{"compound": "Sc2AgGa3", "space_group": "Pmm2, no. 25", "system": "external pressure of 12 GPa", "method": "hybrid DFT (HSE06)", "calculated energy band gap [eV]": 0.00}
{"compound": "Ta4SiC", "space_group": "P2/m, no. 10", "method": "DFT (LDA)", "average DOS within approximately ±0.4 eV of the Fermi level [states/eV per atom]": 0.441}
{"compound": "Ca2HgNSb", "space_group": "P4/mmm, no. 123", "method": "DFT-PBEsol", "min. optical phonon freq. at Γ (imag. as negative) [cm^-1]": 37.70}
{"compound": "AgCu2GaO4", "space_group": "I-42m, no. 121", "method": "DFT (r2SCAN)", "heat of formation [eV per atom]": -0.95}
{"compound": "In5GaAs2Sb4", "space_group": "C2, no. 5", "method": "DFT (r2SCAN)", "min. optical phonon freq. at Γ (imag. as negative) [cm^-1]": 43.39}
{"compound": "TaNb2Cr2Mo", "space_group": "Cmmm, no. 65", "system": "ε_biax = +2.4% in the (010) plane, all other strains zero", "method": "CHGNet 0.3.0 (machine-learned potential)", "min. optical phonon freq. at Γ (imag. as negative) [cm^-1]": 40.92}
{"compound": "TlCdFI2", "space_group": "P2_1/m, no. 11", "method": "rVV10", "mean first-shell distance at the I site [angstrom]": 3.064}
{"compound": "Sn3Si5", "space_group": "I-42m", "method": "GW (G0W0 from r2SCAN)", "calculated minimum direct band gap [eV]": 1.108}
{"compound": "CsCd4P2As", "space_group": "P4/mmm", "method": "r2SCANh", "calculated energy band gap [eV]": 1.29}
{"compound": "GeSn3O8", "space_group": "Pmmm, no. 47", "method": "DFT (r2SCAN)", "average volume per atom [Å³ per atom]": 11.4}
{"compound": "PrTeF", "space_group": "P4/nmm, no. 129", "method": "DFT-PBEsol", "net magnetic moment μ [Bohr magnetons per atom]": 0.67}
{"compound": "BaZnOSe", "space_group": "P6_3mc, no. 186", "method": "DFT-PBEsol", "remark": "without LO-TO splitting", "highest Γ-point phonon frequency [cm^-1]": 580}
{"compound": "In4GeBi2S", "space_group": "I-42m, no. 121", "method": "DFT-PBEsol", "remark": "without LO-TO splitting", "highest Γ-point phonon frequency [cm^-1]": 201}
{"compound": "HfTiSn2", "space_group": "P4/mmm, no. 123", "method": "PBEsol+DMFT", "max. long-lived d moment (PM state) [μB]": 0.202, "largest unscreened (instantaneous) d-shell local moment [μB]": 1.625, "quasiparticle mass enhancement": 1.139}
{"compound": "TiCuZnAl", "space_group": "Pmmm, no. 47", "method": "MS2", "average DOS within approximately ±0.2 eV of the Fermi level [states/eV per atom]": 0.689, "avg. Fermi velocity v_F [10⁵ m/s]": 3.727}
{"compound": "ZrTi2NbN4", "space_group": "P4/mmm, no. 123", "method": "DFT (r2SCAN)", "average DOS within approximately ±0.2 eV of the Fermi level [states/eV per atom]": 0.405}